Calculated properties

PBEsol on HSE06 geometries run on AlN (aluminum nitride), Zr–Ga defect pair (Zr_Al–Ga_Al), charge 0, spin 1/2, about Cs symmetry, nucleus: Zr with 5 N at 2.06 to 2.72 Å, part of the defect and with the most spin (remark: not checked against measurements) finished: ⁹¹Zr quadrupole coupling constant CQ = -21.5 MHz
HSE06 run on baddeleyite (O₂Zr), N–F defect pair (N_O–F_O), charge +1, spin 1/2, on the O site with 3 Zr at a mean 2.09 Å and the O site with 3 Zr at a mean 2.09 Å, about C1 symmetry, nucleus: Zr with 5 O at 2.05 to 2.22 Å, 1 N at 2.13 Å and 1 F at 2.35 Å, 2.13 Å from the atom with the most spin (remark: this charge is never the stable one; the sign means little, as η is near 1) finished: ⁹¹Zr quadrupole coupling constant CQ = -41.2 MHz, EFG asymmetry parameter η = 0.95
DD-PBE0 on HSE06 geometries run on HfZrO4 in Pc, W on Hf's site next to interstitial H, polar orthorhombic phase, Hf and Zr in alternate (001) planes, charge +1, spin 1, about C1 symmetry, nucleus: Zr with 7 O at 2.03 to 2.27 Å, 3.37 Å from the atom with the most spin (remark: not checked against measurements) finished: ⁹¹Zr quadrupole coupling constant CQ = 21.7 MHz